* amorphous SiO2 with 4.1×10¹⁴ OH/cm², reaction O-[C8H11O2Si]* + MoCl5 → O-MoCl4* + [C8H11O2Si]Cl at a full inhibitor layer of trimethoxy(phenyl)silane (bound by SiPh(OMe)3 + H* → SiC8H11O2* + CH4O; 2.1 per nm²), surface cell area 1.45 nm²: r2SCAN+rVV10 (remark: an unconfirmed saddle; one patch of a glass that a learned potential made; the slab has a lower form) partial charge of the reacting O atom at the transition state from Bader analysis -1.46 e, partial charge of the reacting Si atom at the transition state from Bader analysis 3.06 e, partial charge of the reacting Mo atom at the transition state from Bader analysis 2.19 e, partial charge of the reacting Cl atom at the transition state from Bader analysis -0.59 e